Computed values

Crystal  Space group  Method  Result
zirconium platinum nitride Zr<sub>4</sub>Pt<sub>2</sub>N  Fd-3m  r2SCAN  plasma frequency 1.03 eV; rms Fermi velocity 2.10 ×10⁵ m/s; resistivity times mean free path 103 ×10⁻¹⁶ Ω m²
Ti<sub>2</sub>Rh<sub>5</sub>Ir intermetallic  Amm2  r2SCAN  volume 14 Å³ per atom
KLiTiTe3  P21/m  r2SCAN+rVV10  formation energy -1.0 eV per atom
Mg2FeRuP2  Ibam  r2SCAN  states at the Fermi level per eV per atom of its element (Fe 3d) 0.85; states at the Fermi level per eV per atom of its element (Ru 4d) 0.74; states at the Fermi level per eV per atom of its element (P 3p) 0.27